Simulation summary

La4AgTe3 (P2/c) by r2SCAN+rVV10 -> electronic density of states at the Fermi level N(EF) 0.82 per eV per atom
GaMo5Ta6 (#71) by DFT (r2SCAN) -> mean imaginary dielectric constant ε₂ due to interband transitions at wavelengths of 800 to 2500 nm 51
Ti8C3ON3 (R-3m) by DFT (r2SCAN) -> Ti 3d contribution to N(EF) in states per eV per Ti atom 0.95, C 2p contribution to N(EF) in states per eV per C atom 0.11, O 2p contribution to N(EF) in states per eV per O atom 0.068, N 2p contribution to N(EF) in states per eV per N atom 0.14
praseodymium oxyiodide (PrOI) (#129) by hybrid DFT (HSE06) (remark: 4f levels left out) -> theoretical minimum direct band gap 4.73 eV, theoretical Eg (with SOC) 4.33 eV, theoretical minimum vertical band gap in the presence of SOC 4.40 eV